| crystal | symmetry | system | method | remark | substitution energy [eV] |
|---|---|---|---|---|---|
| Pt3Al | Pm-3m | Sn substituting for Al, 1 in 8 | rev-vdW-DF2 | doubtful: it includes the strain energy of another functional's geometry | 1.9 |
| In1 Sr6 Zn1 | C2/m, #12 | Hf$_\text{Sr}$ (12-fold site), 1 out of 24 | PBEsol | - | 2.9 |
| stibnite Sb2S3 | Pnma | Ca substituting for Sb (3-fold site), 1 in 16 | r2SCAN+D3(BJ) | - | -3.3 |
| Cd1 In2 Se4 | I4$_1$/amd, #141 | Zn$_\text{In}$, 1 out of 8 | PET-OMat-S (machine-learned potential) | - | 0.8 |
| La2 O7 Si2 | P1, #1 | Se$_\text{O}$ (site 1 of 14), 1 out of 28 | HSE06 | - | 4.2 |
| Al3 As3 Ga1 P1 | P3m1, #156 | Sb$_\text{P}$, 1 out of 4 | HSE06 | - | 1.1 |
| Al1 N1 O2 Zn2 | Cmc2$_1$, #36 | Ga$_\text{Al}$, 1 out of 6 | HSE06 | doubtful: it includes the strain energy of another functional's geometry | 2.4 |
| orthorhombic AgCNS | - | Bi$_\text{Ag}$, 1 out of 8 | AM05 | doubtful: it includes the strain energy of another functional's geometry | 1.3 |
| orthorhombic AgAlO$_2$ | - | Se$_\text{Ag}$, 1 out of 8 | PBEsol | - | 1.6 |
| A15 Mo3Ge | Pm-3n | Pd substituting for Ge, 1 in 8 | optB88-vdW | doubtful: it includes the strain energy of another functional's geometry | 0.3 |
| Ba4 Ca5 | I4/mmm, #139 | Sr$_\text{Ba}$, 1 out of 12 | PBEsol | - | 0.0 |
| In3 Pd2 | P$\bar{3}$m1, #164 | Ta$_\text{Pd}$, 1 out of 12 | r2SCAN+SOC | doubtful: it includes the strain energy of another functional's geometry | 2.9 |
| Au4Cu4Ge | I4/mmm | Ga substituting for Au, 1 in 12 | PET-OMAD-S (machine-learned potential) | - | -0.4 |
| TiPdPb | F-43m | Ga substituting for Pb, 1 in 8 | HSE06 | doubtful: it includes the strain energy of another functional's geometry | -0.2 |
| Nb6 Pd1 W1 | I4/mmm, #139 | Ti$_\text{Nb}$ (next to 12 Nb, 1 Pd and 1 W), 1 out of 24 | r2SCAN+SOC | doubtful: it includes the strain energy of another functional's geometry | 0.0 |
| Fe4CoPt3 | C2/m | Ag substituting for Pt (next to 4 Co and 8 Fe), 1 in 12 | MACE-MPA-0 (machine-learned potential) | - | 1.7 |
| C3 Ta1 Ti2 | P$\bar{3}$m1, #164 | P$_\text{C}$ (next to 3 Ta and 3 Ti), 1 out of 12 | optPBE-vdW | doubtful: it includes the strain energy of another functional's geometry | 1.7 |
| Al1 Co2 Zr1 | Fm$\bar{3}$m, #225 | Ga$_\text{Al}$, 1 out of 8 | PBEsol | - | 0.2 |
| SnAs | - | P substituting for As in a sheet, 1 in 18 | HSE06 | - | 0.2 |
| chalcopyrite ZnSnAs$_2$ | - | Mn$_\text{Sn}$, 1 out of 10 | PBEsol | doubtful | 1.3 |
| K3TaSe2Po2 | Fmm2 | Hf substituting for Ta, 1 in 4 | r2SCAN | - | -0.4 |
| chalcopyrite CuGaS$_2$ | - | Te$_\text{S}$, 1 out of 16 | PBEsol | - | 1.2 |
| O5 Si1 Sr3 | P4/ncc, #130 | Mg$_\text{Sr}$ (6-fold site), 1 out of 12 | HSE06 | - | 1.3 |
| Cl6 I1 Se6 W1 | P$\bar{1}$, #2 | P$_\text{Se}$ (site 3 of 3), 1 out of 12 | r2SCAN+D3(BJ) | - | 0.4 |
| Ta5Al3 | Cmmm | Si substituting for Al (next to 4 Al and 8 Ta), 1 in 12 | HSE06 | - | -0.2 |
| Pb8 S5 Se3 | P2/m, #10 | P$_\text{Se}$ (site 1 of 2), 1 out of 6 | HSE06 | doubtful: it includes the strain energy of another functional's geometry | 2.2 |
| In2 P2 Sr1 | R$\bar{3}$m, #166 | Cd$_\text{In}$, 1 out of 14 | r2SCAN | doubtful | 0.6 |
| YAl | Pm-3m | Sr substituting for Y, 1 in 16 | PBEsol | - | 1.1 |
| CaZn2GaSi | I-4m2 | Au substituting for Ga, 1 in 5 | AM05 | doubtful: it includes the strain energy of another functional's geometry | -0.2 |
| Al3 In1 Sr2 Zn4 | C222, #21 | Li$_\text{Zn}$ (site 2 of 3), 1 out of 12 | PET-OMat-S (machine-learned potential) | - | 0.3 |
| Mg3 Ni7 Rh1 Y1 | Cm, #8 | Cd$_\text{Mg}$ (next to 1 Mg, 9 Ni, 3 Rh and 3 Y), 1 out of 9 | SCAN+rVV10 | doubtful: it includes the strain energy of another functional's geometry | 0.6 |
| Be2 Se1 Te1 | I$\bar{4}$2d, #122 | I$_\text{Se}$, 1 out of 16 | SevenNet-l3i5 (machine-learned potential) | - | 0.8 |